- tetragonal Ti4CrN5 (I4/m): r2SCAN formation energy -1.73 eV/atom
- tetragonal WVN2 (P4/mmm): PBEsol volume 9.4 Å³/atom
- monoclinic WP2 (tungsten diphosphide) (C2/m), under 1.5 GPa pressure: r2SCAN longest distance from P to its first shell of neighbours 2.742 Å, change in volume -0.776 %
- GaAlN2O8 (C2), -1.6% biaxial strain in the (001) plane: SevenNet-0 (machine-learned potential) volume 11.0 Å³/atom
- monoclinic Hg2ZnTe3 (C2): PBE0@PBE calculated band gap 1.46 eV
- trigonal ordered InTe0.25Se0.25S0.5 (P3m1): PBE+D3 lowest optical phonon at the zone centre (negative if imaginary) 19.23 cm⁻¹
- LiH (Fm-3m): GW (G0W0@LDA) calculated smallest direct gap 4.626 eV
- RbKRhF6 (F-43m), +1.5% uniaxial strain along [001], other dimensions held: SevenNet-l3i5 (machine-learned potential) energy relative to the unstrained cell 0.292 meV/atom, uniaxial stress, positive in tension 0.343 GPa